The F–As complex (F_O–As_Ge) in rutile germania [#136] (charge +1, spin 1/2, about Cs symmetry, nucleus: F with 2 Ge at 1.92 to 1.98 Å, part of the defect, 2.25 Å from the atom with the most spin) was studied in HSE (remark: this charge is never the stable one; in a test radical the isotropic part was over 25% off the all-electron value), where its isotropic ¹⁹F hyperfine coupling a equals 515 MHz and its axial ¹⁹F hyperfine coupling b (A∥ = a + 2b) equals 93.8 MHz.